First-principles data

The complex formed by a C atom occupying a Si lattice site and a Li interstitial defect in α-quartz O<sub>2</sub>Si (charge 0, C1 symmetry, local vibrational mode: the 3rd highest of 3, in a phonon gap) was studied in HSE06 at r2SCAN's lattice (remark: its lab check passed, but had no case like this; may lie within the host's longitudinal optical band), where its harmonic wavenumber equals 898 cm-1.
a parallel bilayer of PtSe2 on SnS2 midway between AbC AbC and AbC BcA stacking (registry given bottom first, anions in caps, strained to a shared lattice constant a) was studied in HSE06-D3(BJ) on r2SCAN+rVV10 geometries (remark: not checked against measurements; sensitive to the layer spacing, which this method didn't relax), where its energy relative to AbC AbC stacking equals 32.21 meV per unit cell.
An ordered monolayer of the aminosilane C22H49NSi (O-H* + R-SiMe2(NMe2) → O-SiMe2R* + HNMe2, R = octadecyl) on 4H-SiC(0001), with one OH on each top Si atom (2.04 molecules per nm², 1 per cell) was studied in rev-vdW-DF2 (remark: this kind of calculation missed its lab check; on the hexagonally stacked one of this polytype's two terraces), where its monolayer thickness (from the uncoated surface's top atom to the molecules', not counting H) equals 11.3 Å.
Within RPBE on rescaled r2SCAN geometries, an excess carbon atom in a-Ti<sub>42</sub>Si<sub>8</sub>N<sub>50</sub> (individual cell, highest-lying saddle on the easiest path for long-range transport, Ti at 1.99, 2.01, 2.13 Å, zero-point vibrational energy omitted) (remark: not checked against measurements; for H in metallic glasses such barriers are mostly above the measured ones; a learned potential made the glass) is found to have an activation energy of permeation (per atom, from diamond) of 2.70 eV and an activation energy of diffusion of 3.71 eV.
An O atom (bonded to 1 In, 1 Ga and 1 Zn; 2.74 Å from the defect) at an O vacancy holding one H (charge +1; as H on metal; the missing O was bonded to 2 In and 2 Zn; nearest metals In at 1.9 Å, In at 2.4 Å, Zn at 2.8 Å, Zn at 2.8 Å and Zn at 3.0 Å) in amorphous InGaZnO4 (cooled at 270 K/ps) was studied in HSE06 on r2SCAN geometries (remark: such values missed their lab check; a learned potential made the glass), where its quadrupole coupling C_Q of ¹⁷O equals 6.33 MHz.
polar orthorhombic (Pca21) HfO2 with Ta on 12.5% of the cation sites and compensating vacancies on 3.12% of the cation sites (stress-free, one quasi-random Hf27Ta4O64 cell, single domain, axis 1 the long one and 3 along the polarization as counted from fluorite) was studied in HSE06 (remark: not checked against measurements), where its piezoelectric constant d33 equals -1.5 pm/V, its piezoelectric constant d31 equals -6.1 pm/V, its piezoelectric constant d32 equals -2.3 pm/V, its piezoelectric constant d15 equals -3.9 pm/V, its piezoelectric constant d24 equals 3.8 pm/V and its piezoelectric constant d33,f of a clamped film (along c) equals -3.69 pm/V.
Within HSE06-D3(BJ)//r2SCAN+rVV10, the reaction Mo(C6H6)2 → Mo(C6H6)* + C6H6 on beta-Si<sub>3</sub>N<sub>4</sub> (0001) with 6.0 OH and 6.0 NH groups per nm² (surface cell area 1.50 nm²) (remark: r2SCAN+rVV10 missed its lab check on barriers; a lower path may exist; from a constrained structure, not a true saddle; the slab has a lower form) is found to have an activation barrier (from the adsorbed state) of 2.87 eV.
Within r²SCAN, the Si vacancy defect on the CrB-type ScSi(010) surface terminated by both Sc and Si atoms (without reconstruction, thermodynamically most stable termination) (remark: not checked against measurements; uses lower magnetic states in which it wasn't relaxed) is found to have a Vineyard attempt frequency (across [001]) of 75 THz and a magnitude of the saddle's imaginary frequency (across [001]) of 3.2 THz.
Within RPBE//rev-vdW-DF2, the Mo<sub>2</sub>N(001) slab (β phase, Mo/N termination) with PH<sub>3</sub> adsorbed (remark: the same calculation in rev-vdW-DF2 missed its lab check on binding energies) is found to have a harmonic free energy of adsorption at 10 Pa (200 °C) of 0.44 eV, a harmonic free energy of adsorption at 10 Pa (300 °C) of 0.66 eV and a harmonic free energy of adsorption at 10 Pa (400 °C) of 0.87 eV.
orthorhombic BaNi<sub>2</sub>P<sub>4</sub> (structure optimized with r2SCAN, axes chosen so that c > b > a) was studied in LAK, where its mean Fermi velocity equals 5.61 ×10⁵ m/s.
GaF<sub>3</sub>(CO) → GaF<sub>3</sub> + CO (gas phase) was studied in B2GP-PLYP-D3(BJ)//ωB97X-D3(BJ) (remark: not checked against measurements), where its bond dissociation energy at 0 K equals 0.54 eV.
Within GGA-PBEsol, Mg substituting for Al at the Σ5 (310)[001] symmetric tilt grain boundary in RuAl with the CsCl structure (Γ = 1/0.84 atoms/nm²) (remark: not checked against measurements) is found to have a Rice-Wang change in the work of separation per solute atom (negative if embrittling) (solute at its most stable site on either fracture surface) of -0.36 eV.
Within r2SCAN on HSE06 geometries, F on O's site next to a vacancy of In in bixbyite In2O3 (space group Ia-3) (charge -1, spin 1/2, on the In site with 6 O at a mean 2.19 Å, about C1 symmetry, nucleus: In with 6 O at 2.08 to 2.22 Å, 2.17 Å from the atom with the most spin) (remark: this charge is never the stable one; the isotropic part lacks core polarization) is found to have an isotropic ¹¹⁵In hyperfine coupling a of -110 MHz and an axial ¹¹⁵In hyperfine coupling b (A∥ = a + 2b) of -3.21 MHz.
A C atom (bonded to O and 2 C; one of 2 alike) of intact adsorbed hexafluoroacetylacetone (enol) on fluorinated (-111) facet of m-HfO<sub>2</sub> (θ_F = 18.3 nm⁻²) (θ = 0.76 nm⁻²) was studied in r2SCAN ΔSCF on r2SCAN+rVV10 geometries (remark: its lab check passed, but had no case like this; the surface is metastable, as it has a lower form; a bond of the surface opens), where its core-level C 1s binding energy (from the vacuum level of the adsorbate-free surface, calibrated to one measured line) equals 294.42 eV.
the gas-phase dissociative ionization e⁻ + AlCl2(SMe) → AlCl(SMe)⁺ + Cl + 2 e⁻ was studied in B2GP-PLYP-D3(BJ)//ωB97X-D3(BJ) (remark: not checked against measurements), where its thermochemical threshold energy at 0 K equals 12.15 eV.
oxygen vacancy with 2 incorporated fluorine atoms near the interface of amorphous HfO<sub>2</sub> on amorphous InGaZnO<sub>4</sub> (2.4 Å deep in a-InGaZnO<sub>4</sub>, measured from interface 1) was studied in HSE06 (remark: one site in one model), where its net spin moment (charge state 0) equals 0.00 μB.
A Cl atom (in Cl3Si; bonded to Si; one of 2 alike) of reacted Si2Cl6 (split into Cl2Si (on Ir), Cl3Si (on Ir) and Cl (on Ir)) on adsorbate-free Ir(111) (θ = 0.98 nm⁻²) was studied in r2SCAN ΔSCF on r2SCAN+rVV10 geometries (remark: its lab check passed, but had no case like this; other products may be lower), where its core-level Cl 2p3/2 binding energy (from the Fermi level, calibrated to one measured line) equals 198.88 eV.
The reaction [C2H3O2]* + Ru(tmm)(CO)3 → [C2H3O2]Ru(tmm)(CO)2* + CO (Ru(tmm)(CO)3 = tricarbonyl(trimethylenemethane)ruthenium) at a full inhibitor layer of acetic acid (bound by AcOH + OH* → C2H3O2* + H2O; 4.1 per nm²), less one molecule per cell, on a-TiO<sub>2</sub> with a surface OH coverage of 4.1 per nm² (surface cell area 1.46 nm², p = 10 Pa) was studied in transition-state theory on r2SCAN+rVV10 (remark: not checked against measurements; an unconfirmed saddle; one patch of a glass that a learned potential made; with estimated vibrations), where its log10 of the prefactor of the reaction from the adsorbed state in s⁻¹ (250 °C) equals 12.4 and its log10 of the rate constant of the reaction from the adsorbed state in s⁻¹ (250 °C) equals -6.6.
an unsupported 8-cation-layer ZrO<sub>2</sub> (110) slab cleaved from the cubic Fm-3m phase (3 H<sub>2</sub>O adsorbed on each surface per 36 Å² cell) was studied in LDA on r2SCAN+rVV10 geometries (remark: not checked against measurements; the film left that phase as it relaxed, and what it became depends on the search), where its excess energy per surface area (mean of both faces, relative to the crystal and free H2O at 0 K) equals -0.637 J/m² and its energy relative to the bulk monoclinic (P21/c) phase and free H2O at 0 K equals -86.4 meV per cation.
O vacancy near the amorphous HfO<sub>2</sub>/amorphous InGa<sub>3</sub>Zn<sub>2</sub>O<sub>8</sub> interface (2.6 Å into the amorphous InGa3Zn2O8 from interface 2, total charge +1, reaction: H in the O vacancy → the vacancy + H on a nearby anion) was studied in HSE06 (remark: one path at one site in one model; the products have a lower arrangement; not checked against measurements), where its reverse barrier equals 0.44 eV and its reaction energy (final less initial state) equals 1.04 eV.
Within ωB97M-V//ωB97X-D3(BJ), the gas-phase reaction WF6 + cyclo[CH2SiH2CH2SiH2] → W(CH2SiH2CH2SiH2F)F5 (second reactant: a molecular model of a carbosilane ring of two Si; surface modeled: a low-k organosilicate) (remark: not checked against measurements) is found to have a reaction enthalpy at 298 K of -67.7 kJ/mol, a Gibbs energy of reaction at 100 °C and 1 bar of -16.7 kJ/mol, a Gibbs energy of reaction at 200 °C and 1 bar of -1.5 kJ/mol, a Gibbs energy of reaction at 300 °C and 1 bar of 13.8 kJ/mol and a Gibbs energy of reaction at 400 °C and 1 bar of 29.2 kJ/mol.
SiF3CH3 adsorbed on Si-terminated NbSi2(10-12) was studied in detailed balance with unit sticking on rev-vdW-DF2 (remark: this method missed its lab check on binding energies), where its log10 of the desorption rate constant in s⁻¹ (200 °C) equals 12.6, its log10 of the desorption rate constant in s⁻¹ (300 °C) equals 13.0 and its log10 of the desorption rate constant in s⁻¹ (400 °C) equals 13.2.
the gas-phase reaction TaI5 → TaI4 + I was studied in ωB97M(2)//PBE0-D3(BJ), where its bond dissociation enthalpy at 298 K equals 187.3 kJ/mol.
An H atom (of a hydroxyl; nearest O at 1.001 and 1.59 Å; its O has Ga at 1.86 Å (which has 4 O), Zn at 1.93 Å (4 O)) at interstitial H (charge +1; as a hydroxyl; nearest metals Zn at 2.3 Å, Ga at 2.4 Å, Zn at 2.6 Å, Zn at 2.8 Å and Ga at 3.1 Å) in amorphous Ga-Zn oxide (Ga:Zn = 2:1) was studied in HSE06 on r2SCAN geometries (remark: such values missed their lab check, which had only other elements; a learned potential made the glass), where its quadrupole coupling C_Q of ²H equals 0.185 MHz and its field-gradient asymmetry η equals 0.13.
Pt(MeCp)Me3 adsorbed on Ru(0001), with a quarter layer of O in hcp hollows (2×2) (not dissociated, surface concentration 0.99E14 cm-2) was studied in vdW-DF2 (remark: partly dissociated, with a bond stretched by over 18%), where its shortest bond from adsorbate C to surface Ru equals 2.37 Å.
Within LC-ωPBE-D3(BJ)/SMD//B3LYP-D4, Si–Si bond cleavage in the silicon cluster model SiH<sub>2</sub>(SiH<sub>3</sub>)-SiH<sub>3</sub> by two HF molecules in aqueous solution (microsolvated by 3 additional H2O, c(preassociated etchant) = 1 mol/L, direct path without an adduct) (remark: this method missed its lab check; the change with temperature is unreliable) is found to have a log10 of the Eyring rate per bond in s⁻¹ (80 °C, 1 mol/L of preassociated etchant) of -8.5.
Within r2SCAN+rVV10, a free-standing wurtzite (P6_3mc) GaN(0001) slab with 3 cation layers ((2×2) cell, OH⁻(ads) on the (+) face, H⁺(ads) on the (−) face, 3 of each per 35 Å²) (remark: not checked against measurements) is found to have a spacing between cation layers 1 and 2 (counted from the polarization's positive face) of 2.590 Å and a spacing between cation layers 2 and 3 (counted from the polarization's positive face) of 2.600 Å.
Within r2SCAN+rVV10//rev-vdW-DF2, Br* + NH<sub>3</sub>* → HBr* + NH<sub>2</sub>* on Al-terminated Al<sub>3</sub>Ta(110) (remark: the same calculation in rev-vdW-DF2 missed its lab check; a lower minimum lies just before the saddle) is found to have an activation barrier from the separately adsorbed reactants of 1.51 eV.
An O atom (bonded to 1 In, 2 Ga and 1 Zn; 2.96 Å from the defect) at an O vacancy holding one H (charge +1; as H on metal; the missing O was bonded to 2 In and 1 Ga; nearest metals Ga at 1.8 Å, In at 2.1 Å, In at 2.2 Å, Ga at 3.1 Å and Ga at 3.2 Å) in amorphous 1:3:2 indium-gallium-zinc oxide was studied in r²SCAN (remark: such values missed their lab check; a learned potential made the glass), where its quadrupole coupling C_Q of ¹⁷O equals -1.44 MHz and its field-gradient asymmetry η equals 0.37.
An F atom (bonded to Si of the surface; one of 2 alike) of reacted SF4 (split into F2S (on Si) and 2 × F (on Si)) on Si(100)-(2×1) with the dangling bond of every dimer atom saturated by one H (θ = 0.85 nm⁻²) was studied in PBEsol ΔSCF on r2SCAN+rVV10 geometries (remark: its lab check passed, but had no case like this; other products may be lower), where its core-level F 1s binding energy (from the vacuum level of the adsorbate-free surface, calibrated to one measured line) equals 690.18 eV.
the first intermediate in the aqueous cleavage of the Si-Si bond of SiH2(OH)-SiH3 (a cluster model of silicon) by HF2⁻ (3 further explicit waters, etchant at 1 mol/L, associative path; at this point: adduct) was studied in ωB97M-V/SMD//B3LYP-D4, where its Si-Si Wiberg bond order (bond to the leaving group) equals 0.95, its intrinsic atomic orbital charge on the central Si equals 0.92 e, its intrinsic atomic orbital charge on the leaving Si equals 0.31 e and its Si-F Wiberg bond order (new bond) equals 0.41.
the gas-phase reaction Ir(acnac)3 → Ir(acnac)2 + acnac (acnac: 4-methylamino-3-penten-2-onato) was studied in a collision-limit estimate on ωB97M(2)//PBE0-D3(BJ) (remark: not checked against measurements), where its log10 of an upper bound on the high-pressure rate constant in s⁻¹ (200 °C) equals -15.4, its log10 of an upper bound on the high-pressure rate constant in s⁻¹ (300 °C) equals -8.9 and its log10 of an upper bound on the high-pressure rate constant in s⁻¹ (400 °C) equals -4.4.